r2SCAN run on Bi2Cs2O5 (#1), under uniaxial strain of -2.25% in the [100] direction, other dimensions fixed (remark: doubtful: this method may have relaxed the cell to another structure than the given one; without LO-TO splitting) finished: highest optical phonon frequency at Γ = 617 cm-1
r2SCAN run on HfTiOS (P-3m1) finished: computed electronic band gap = 0.00 eV
rev-vdW-DF2 run on CdI2-type HfSe2, +1.6% [1-100] uniaxial strain finished: strain energy per atom = 2.305 meV atom⁻¹, uniaxial stress σ (positive in tension) = 1.856 GPa
LDA run on NiTa (#123) finished: density of states N(E) averaged over approximately E_F ± 0.2 eV = 0.894 states/eV per atom, mean Fermi velocity ⟨v_F⟩ = 4.674 10⁵ m/s, G_H = 61.57 GPa, polycrystalline Young's modulus (Hill) = 170.2 GPa, elastic stiffness c11 = 358.9 GPa, elastic stiffness c12 = 166.6 GPa
PBEsol run on ordered CaBr3.5Cl0.5 (#1) finished: ε(0) = 15.3
LDA run on Al6Zn2Au (#189) finished: computed electronic band gap = 0.00 eV
HSE06 run on SnHfCd2O6 (#146), ε_biax = +1.5% in the (0001) plane finished: computed smallest direct gap = 3.454 eV
PBEsol run on CdLiPTe4 (#82) finished: lowest zone-centre optic mode frequency (negative when imaginary) = 23.86 cm-1